At the r²SCAN level, TlCd(NO2)3 (R3) shows an ε_inf of 3.29, an ionic part of the relative permittivity of 7.41, a refractive index n of 1.81, a Δn of 0.004, a sub-gap reflectivity R of 0.084 and an electronic polarizability of 15.8 Å³ per formula unit.